Computed values

According to r2SCAN, Zn replacing La in A-type La2O3 (spin-polarized, total moment 3 μB at charge state +2 and 2 μB at charge state +1) (remark: the same atoms are lower as another defect; the spin is unsure; one charge would lose its carrier to a band; the host itself traps this carrier about as well; this method missed its lab check) has a charge-state transition level (2+/+) referenced to the VBM of -0.08 eV and a charge-state transition level (2+/+) under the CBM of 4.31 eV.
At the DD-PBE0 level, one extra H2O molecule (intact or dissociated into two OH groups) in low-density a-InGaZnO4 (4.75 g/cm³) (Fermi level at the conduction band minimum, against water vapour) (remark: a learned potential made the glass; not checked against measurements, and a related check on crystals missed; without dispersion) shows a standard deviation over sites beside voids of the formation energy (charge 0, as two hydroxyls) of 0.44 eV and a standard deviation over sites beside voids of the formation energy (charge 0, as a whole molecule) of 0.22 eV.
At the r²SCAN+rVV10 level, the band of the rock of CH3 bonded to C (mixed with the rock of CH2 bonded to C and N; the 4th highest in wavenumber of 4 such; 2 modes per cell) at the reacting site after the step Hf(NEtMe)4 → Hf(NEtMe)3* + NEtMe* on bare α-quartz SiO2(0001), closed by siloxane bridges (lateral cell size 1.4 nm²) (remark: such values missed their lab check in r2SCAN+rVV10; the product may have lower forms) shows an ω_harm (intensity-weighted mean) of 795 cm-1 and a harmonic band position after H → D exchange of 588 cm-1.
According to HSE06 ΔSCF on r²SCAN geometries, P on Ge's site next to a vacancy of Ge in diamond-cubic Ge (Fd-3m) (at the measured lattice, charge -3, atom: Ge with 1 P at 2.38 Å and 3 Ge at 2.45 to 2.48 Å, 2.4 Å from the defect) (remark: such values missed their lab check; one k-point can split like atoms by about 0.3 eV) has a Ge 2p core-level binding energy shift from the defect-free crystal of -0.29 eV.
According to r2SCAN, an O atom (bonded to 2 Ga and 1 Zn at 1.82 to 2.06 Å) in amorphous gallium zinc oxide with an atomic Ga:Zn ratio of 2:1 (undefected host, quenched structure no. 2) (remark: such values missed their lab check; a learned potential made the glass) has a ¹⁷O QCC (C_Q) of 5.38 MHz and a ηQ of 0.86.
According to r²SCAN-D4/SMD//B3LYP-D4, the aqueous cleavage of the Si-Si bond of SiH-Si across the dimer of a nine-atom cage cut from Si(100) and capped with H (a cluster model of silicon) by F⁻ (1 M etchant, 3 more waters treated explicitly, associative channel) (remark: this method missed its lab check) has a ΔG of the reactant complex vs. separated reactants (25 °C) of 30.7 kJ/mol, a G(TS1) − G(separated reactants) for Si–F formation at 25 °C of 71.6 kJ/mol, a ΔG(INT1, adduct) at 25 °C relative to separated reactants of 52.5 kJ/mol, a second-intermediate free energy referenced to the free reactants (bond broken, entering group bonded to the centre, 25 °C) of 61.5 kJ/mol, a ΔG(INT3) vs. separated reactants (bond broken, new group on the center, 25 °C) of 74.5 kJ/mol and a ΔG‡ of TS4 (H transfer) measured from the separated reactants at 25 °C of 77.1 kJ/mol.
According to rev-vdW-DF2//r²SCAN+rVV10, MoCl5 adsorbed on a full inhibitor layer of acetic acid (bound by AcOH + OH* → C2H3O2* + H2O; 3.9 per nm²), less one molecule per cell, on amorphous Ta2O5 with 4.7 OH/nm² (lateral cell area: 1.27 nm²) (remark: not checked against measurements; one patch of a glass that a learned potential made; the slab has a lower form) has a molecular adsorption energy (negative if bound) of -1.40 eV.
At the RPBE ΔSCF on r²SCAN+rVV10 geometries level, a surface Ti atom (bonded to 8 Si, and to N of the adsorbate; 0.2 Å above the adsorbate-free surface's top heavy atom; one of 3 alike) beside reacted Ta(NMe2)5 (split into C8H24N4Ta (on Si and Ti) and C2H6N (on Ti)) on TiSi2(001) (Strukturbericht C54, clean surface) (coverage = 0.64/nm2) (remark: its lab check passed, but had no case like this; the thin slab distorts; the surface is metastable, as it has a lower form; other products may be lower) shows a ΔEB(Ti 2p3/2) relative to the substrate line of 0.83 eV.
At the harmonic transition-state theory on r²SCAN+rVV10//rev-vdW-DF2 level, the elementary step RuCl(CO)2* → RuCl(CO)* + CO* on the Ru/Si-terminated (110) surface of RuSi in the CsCl structure type (remark: the same calculation in rev-vdW-DF2 missed its lab check on barriers) shows a log10 of the forward rate coefficient in s⁻¹ at 200 °C of 3.1, a log10 of the forward rate coefficient in s⁻¹ at 300 °C of 4.7, a log10 of the forward rate coefficient in s⁻¹ at 400 °C of 5.9 and a log10 kb (s⁻¹ per site, unit coverages) at 300 °C of 3.2.
According to r²SCAN + T-matrix and Boltzmann transport, Mg on Ga's site in zinc-blende GaP (F-43m) (charge -1, no free-carrier scattering, 1e20 defects/cm³) (remark: this method missed its lab check on dopants that give free carriers; the defect's scattering is probably a little low) has a mean inverse phonon lifetime at 0.5 THz from defect-induced force-constant changes alone of 0.0077 ns⁻¹, a mean inverse phonon lifetime at 1 THz from defect-induced force-constant changes alone of 0.13 ns⁻¹, a mean inverse phonon lifetime at 1.5 THz from defect-induced force-constant changes alone of 0.91 ns⁻¹, a mean inverse phonon lifetime at 2 THz from defect-induced force-constant changes alone of 6.2 ns⁻¹ and a mean inverse phonon lifetime at 3 THz from defect-induced force-constant changes alone of 52 ns⁻¹.
At the RPBE//r²SCAN+rVV10 level, the reaction Ga* + 3 F* + 2 Ga(NMe2)3(g) → Ga vacancy + 3 GaF(NMe2)2(g) at a top Ga atom (originally bonded to 3 F and 2 O) on fluorinated β-Ga2O3(010), with 11.6 F per nm² (1.37 nm² cell) (remark: r2SCAN+rVV10 missed its lab check on which materials etch; the surface is metastable, as it has a lower form) shows a net reaction energy per atom removed of 1.37 eV.
At the ωB97M(2)//PBE0-D3(BJ) level, the gas-phase reaction Hf(OEt)4 + NH3 → Hf(NH2)(OEt)3 + EtOH (remark: not checked against measurements) shows a molar enthalpy of reaction, Δ_rH_m, at 298 K of 74.4 kJ/mol.
According to HSE06-D3(BJ)//r²SCAN+rVV10, wurtzite-type ZnO(10-10), clean surface (lateral cell area of 1.34 nm²) has a highest occupied state of the slab relative to the vacuum level of -6.72 eV and a LUMO level of the slab relative to vacuum of -4.17 eV.
According to RPBE//rev-vdW-DF2, P2 adsorbed on the Si-terminated (112) surface of tetragonal MoSi2 (remark: the same calculation in rev-vdW-DF2 missed its lab check; the surface itself rearranges) has an E_form using PH3 gas and H2 gas as references of -1.35 eV.
At the ωB97X-D3(BJ) level, gaseous MoHCl3 (name: trichlorohydridomolybdenum) shows a Mo-H internuclear distance of 1.646 angstrom, a distance from the molybdenum centre to a ligand chlorine atom of 2.222 angstrom, a smallest angle between two Mo–Cl bonds at the same Mo atom of 117 degrees, a maximum bond angle θ(Cl-Mo-Cl) of 118 degrees and a θ_Cl-Mo-H of 99 degrees.
According to r²SCAN-D4//ωB97X-D3(BJ), the gas-phase dissociative ionization e⁻ + TMDSO → (CH3)2SiHOSi(CH3)2⁺ + H + 2 e⁻ (parent molecule: 1,1,3,3-tetramethyldisiloxane) (remark: not checked against measurements) has a thermodynamic energy threshold E_thr at 0 K of 9.75 eV.
At the r²SCAN+rVV10 level, MoOCl4 adsorbed on a full inhibitor layer of 3-hexyne (bound by hexyne → C6H9* + ½ H2; 3.4 per nm²), less one molecule per cell, on bare W(110) surface (lateral cell area: 1.48 nm²) (remark: not checked against measurements) shows a molecular adsorption energy (negative if bound) of -3.29 eV.
According to r2SCAN, an O atom (bonded to 3 In; 2.62 Å from the defect) at interstitial H (charge -1; as H on metal; nearest metals In at 1.8 Å, In at 1.9 Å, Ga at 2.7 Å, Ga at 3.2 Å and In at 3.4 Å) in amorphous phase of In-Ga-Zn-O with 2:2:1 cation stoichiometry (remark: not checked against measurements; a learned potential made the glass; usually not the lowest form at this charge; without the cell's charged background, about 0.2 eV higher per unit of positive charge; with the core hole its sign may differ) has an initial-state chemical shift of the O 1s binding energy from its mean in the defect-free film of -0.72 eV and an initial-state ΔBE(O 1s) vs. the same atom without the defect of -0.27 eV.
At the RPBE//r²SCAN+rVV10 level, the reaction Al(CH3)3(g) → Al(CH3)2* + CH3* (dissociative adsorption) at two neighbouring atoms of a step's edge (bare Si and bare Si) on otherwise H-terminated 4H-SiC(000-1) with bilayer steps (2.62 nm² slab cell) (remark: not checked against measurements; a structure isn't fully relaxed; its electronic state is in doubt) shows a ΔE_ads before reaction (negative if bound) of -0.49 eV and a reaction energy from separated reactants to product of -1.80 eV.
At the r²SCAN+rVV10 + spin-orbit coupling level, Mo-site Te in free-standing 2H-MoTe2 single layer (remark: such values missed their lab check) shows a charge-state transition level (2+/+) referenced to the VBM of -0.64 eV, a charge-state transition level (2+/+) under the CBM of 1.68 eV, a vacuum-aligned ε(+2/+1) of -5.59 eV, a charge-state transition level (−/2−) referenced to the VBM of 1.49 eV, a charge-state transition level (−/2−) under the CBM of -0.45 eV and a vacuum-aligned ε(-1/-2) of -3.45 eV.
At the ωB97M(2)//PBE0-D3(BJ) level, the gas-phase reaction Sc(NiPr2)3 → ScH(NiPr2)2 + iPrN=CMe2 (remark: not checked against measurements) shows a molar enthalpy of reaction, Δ_rH_m, at 298 K of 175.6 kJ/mol.
At the PBE0-D3(BJ)//ωB97X-D3(BJ) level, gaseous SiCpCl2 (name: dichloro(cyclopentadienyl)silicon) (remark: not checked against measurements) shows a vertical ionization energy of 8.43 eV, a first adiabatic ionization energy of 6.44 eV, a vertical first electron affinity of 1.47 eV, an adiabatic electron affinity EA_ad of 2.52 eV and an anion vertical detachment energy of 3.30 eV.
At the RPBE ΔSCF on r²SCAN+rVV10 geometries level, a surface Ir atom (bonded to 9 Ir, and to Cl of the adsorbate; level with the adsorbate-free surface's top heavy atom; one of 3 alike) beside reacted SiHCl3 (split into Cl2Si (on Ir), H (on Ir) and Cl (on Ir)) on bare Ir(111) (coverage 0.98 per nm²) (remark: its lab check passed, but had no case like this; other products may be lower) shows an EB(Ir 4f7/2) (EF = 0, calibrated to one experimental line) of 60.46 eV and a ΔEB(Ir 4f7/2) relative to the substrate line of -0.34 eV.
At the HSE06-D3//r²SCAN+rVV10 level, 1,3-butadiene adsorbed on hydroxylated α-Al2O3(0001), with 15.3 bridging OH per nm² (not dissociated, surface concentration 0.73E14 cm-2) (remark: not checked against measurements) shows an electronic adsorption energy ΔE_ads, exothermic negative of -0.54 eV.
At the PBE0-D3(BJ)/SMD//B3LYP-D4 with 12 explicit outer waters level, the aqueous-phase cathodic half-reaction [MoO(OH)2(H2O)3]⁺ + H⁺ + e⁻ → [Mo(OH)3(H2O)3]⁺ (remark: the method's mean absolute error on like measurements is 0.19 V) shows a standard-state reduction potential referenced to SHE of -0.07 V.
At the HSE06 level, a monovacancy in Si-I (charge -1, spin 1/2, about C2v symmetry, nucleus: Si with 4 Si at 2.35 to 2.36 Å, 3.99 Å from the atom with the most spin, mean of 4 alike) (remark: not the lowest state that a search found; the ground state is unsure) shows a net spin within the atom's Voronoi cell of 0.016 electrons, a PAW-sphere s spin population of the atom of 0.001 electrons and a local p-channel spin population (PAW-sphere projection) of 0.006 electrons.
At the LAK on r²SCAN geometries level, an O atom (bonded to 1 In and 3 Zn; 3.97 Å from the defect) at an O vacancy holding one H (charge -1; as H on metal; the missing O was bonded to 1 In, 1 Ga and 2 Zn; nearest metals Zn at 1.6 Å, In at 1.6 Å, Zn at 2.1 Å, Zn at 2.4 Å and Ga at 2.9 Å) in amorphous phase of In-Ga-Zn-O with 1:1:4 cation stoichiometry (remark: such values missed their lab check; a learned potential made the glass; it may ionize in a larger cell; metals trap two of the electrons, and in HSE06 such forms are almost never as stable as charge +1) shows a ¹⁷O QCC (C_Q) of 1.77 MHz.
According to transition-state theory on ωB97M-V//r²SCAN+rVV10, the reaction [C4H10O3P]H* + HfCl4 → [C4H10O3P]HfCl3* + HCl at a full inhibitor layer of butylphosphonic acid (bound by BuPO3H2 + OH* → PC4H10O3* + H2O; 3.4 per nm²) on amorphous TiO2 with 4.1 OH/nm² (surface cell area 1.46 nm², p = 10 Pa) (remark: not checked against measurements; an unconfirmed saddle; one patch of a glass that a learned potential made; with estimated vibrations) has a common logarithm of the net per-site reaction rate in s⁻¹ at 150 °C, competition from other reactions ignored of 1.9, a common logarithm of the net per-site reaction rate in s⁻¹ at 250 °C, competition from other reactions ignored of 3.8 and a common logarithm of the net per-site reaction rate in s⁻¹ at 350 °C, competition from other reactions ignored of 4.1.
According to PBEsol on r²SCAN geometries, vacancy-assisted Ni migration in ScAl3 (#221) (substituting for Al, as a complex with a vacant Al site) (remark: not checked against measurements; activation energies built on it missed their lab check) has a migration energy for three-dimensional diffusion of 1.25 eV and a highest transition-state energy among the impurity hops, referenced to the ground-state impurity–vacancy complex of 1.25 eV.
According to r²SCAN ΔSCF on HSE06 geometries, an N atom (bonded to 3 Si at 1.73 to 1.86 Å; 3.0 Å from the defect's centre; 3.9 Å into the amorphous Si3N4 from the interface at the N face (000-1) of Al0.25Ga0.75N) at an N vacancy (charge +3; 1.8 Å into the amorphous Si3N4 from the interface at the N face (000-1) of Al0.25Ga0.75N) in a stack of Si3N4/Al0.25Ga0.75N stack with interfaces on the polar Al0.25Ga0.75N faces (remark: atoms' shifts narrowly missed their lab check; one small model of the interface) has a defect-induced shift in the N 1s binding energy of the same atom of 1.36 eV.
At the DD-r²SCAN level, Li replacing Hf in baddeleyite-type HfO2 (spin-polarized, total moment 3 μB at charge state +2 and 2 μB at charge state +1) (remark: the same atoms are lower as another defect; the spin is unsure) shows a mass-weighted structural difference ΔQ = (Σ mi ΔR_i²)^½ between charge states +2 and +1 of 3.39 amu^½ Å and a maximum atomic displacement between charge states +2 and +1 of 0.15 angstrom.
According to HISS, a Si vacancy near the interface of SiO2 on 4H-SiC(11-20) (depth 2.3 Å in 4H-SiC, interface 1) (remark: one site in one model; the defect moves or rebonds away from this site; a broken-symmetry spin state; the same calculation in HSE06 missed its lab check) has a defect level (+1/0) above EV of 4H-SiC of 2.17 eV and a defect level (0/-1) above EV of 4H-SiC of 2.89 eV.